Ge2SnSiO8 (space group P1) was studied in SevenNet-l3i5 (machine-learned potential), where its ω_max(Γ) of the simulation cell equals 961.8 cm-1 and its enthalpy of mixing ΔH_mix from the C2 end members GeSiO4 and GeSnO4 equals -0.207 meV atom⁻¹. Within DFT-PBEsol, ordered Sn1.5Ge1.5P4 (space group P-6) is found to have an ω_max(Γ) of the simulation cell of 418.6 cm-1. α-NaFeO2-type KBiS2 was studied in DFT-PBEsol (remark: doubtful: it relaxed to a cell whose proportions differ from the given one's by over 8%), where its ω_max(Γ) of the simulation cell equals 250.5 cm-1. BaPbTi2O6 (space group Imm2) was studied in DFT-PBE, where its ω_max(Γ) of the simulation cell equals 767.3 cm-1.